Computed values

Ta2MoWS8 (space group #25); HSEsol (remark: doubtful: it includes the strain energy of another functional's geometry); energy of mixing from TaMoS4 and TaWS4 in the Pmma structure -0.118 meV/atom